{"formula": "Ti₁₉Ge₂S₃₆", "sg": "P-3m1", "xc": "r2SCAN", "surface area fraction of the dominant form on the equilibrium crystal shape [%]": 74, "flatness of the equilibrium crystal habit": 6.65, "elongation of the crystal's equilibrium form": 1, "E_form (5 nm NP) [eV atom⁻¹]": -1.412}
{"formula": "Sc2B3C", "sg": "P6/mmm", "case": "(20-21) surface", "xc": "r2SCAN", "electron work function [eV]": 3.78}
{"formula": "HgAgYCaO₄", "sg": "P2/m", "xc": "r2SCAN", "formation enthalpy [eV atom⁻¹]": -2.20}
{"formula": "ordered Co₃Ge₀.₅Si₀.₅(100) surface", "sg": "Pmmn", "xc": "r2SCAN", "electron work function [eV]": 4.88}
{"formula": "LiB₂₈N₂₈", "sg": "P2/m", "xc": "r²SCAN+rVV10", "average volume per atom [Å³ per atom]": 8.7}
{"formula": "CaSb2O4", "sg": "P42/mbc", "xc": "r²SCAN+rVV10", "average volume per atom [Å³ per atom]": 18.3}
{"formula": "ordered Hf₀.₅Ti₀.₅O₂(11-1) surface", "sg": "P2/c", "xc": "r2SCAN", "VBM depth below vacuum [eV]": 7.52}
{"formula": "ordered Ba₀.₅Sr₀.₅O₂", "sg": "C2/m", "xc": "r2SCAN", "density [g cm⁻³]": 5.13, "E_hull (compound itself excluded from the hull) [meV per atom]": 37, "atomization energy per atom [eV atom⁻¹]": 4.59}